At the WC level, B2 TiRu (space group Pm$\bar{3}$m, No. 221) (uniaxial strain ∥ [111]: -3%) shows a density of states within about 0.2 eV of the Fermi level of 0.256 states/eV per atom and a mean Fermi velocity of 7.216 10⁵ m/s.

At the EV93 level, the Ta-Cu compound TaCu$_{3}$ (space group Pm$\bar{3}$m, No. 221) (in the VCu$_{3}$ lattice) shows a density of states within about 0.2 eV of the Fermi level of 1.393 states/eV per atom and a mean Fermi velocity of 2.440 10⁵ m/s.

According to r2SCAN meta-GGA, SrCaLa$_{4}$In$_{2}$N$_{2}$ (space group I4/mmm, No. 139) has a density of states within about 0.2 eV of the Fermi level of 0.406 states/eV per atom.

At the DFT (PBEsol) level, the Ba-Cd-Cu-Zn compound BaCdCu$_{2}$Zn (space group I$\bar{4}$m2, No. 119) (in the BaCdAu$_{2}$Zn lattice) (remark: doubtful: it relaxed to a cell whose proportions differ from the given one's by over 8%) shows a density of states within about 0.2 eV of the Fermi level of 0.457 states/eV per atom.